Calculated properties

cubic gallium monophosphide, Sb replacing Ga, charge -1, spin 1/2, about C3v symmetry, nucleus: P with 3 Ga at 2.32 to 2.35 Å and 1 Sb at 2.59 Å, 2.59 Å from the atom with the most spin, mean of 3 alike | HSE (remark: the isotropic part lacks core polarization) | eigenvalue of A(³¹P) closest to zero -8.73 MHz | ³¹P hyperfine parameter Ayy (principal value of intermediate magnitude) -9.16 MHz | largest-magnitude eigenvalue of A(³¹P) 47.2 MHz